Task: estimate the r2SCAN+rVV10//rev-vdW-DF2 result for CH2C(O)CHC(O)O(ads) → CHC(O)CHC(O)O(ads) + H(ads) on the Rh(100) surface (remark: not checked against measurements).
Answer: reaction energy for separately adsorbed reactants and products 0.27 eV

Q: What does r2SCAN+rVV10//rev-vdW-DF2 give for the reaction Al(N(CH3)2)2(dmap)* → Al(N(CH3)2)2* + dmap* on Al/Cu-terminated η2-CuAl(001) (axes b < c < a) (dmap: 1-dimethylamino-2-propoxide) (remark: this method puts whole depositions too far uphill)?
A: The reaction energy for separately adsorbed reactants and products is 0.31 eV.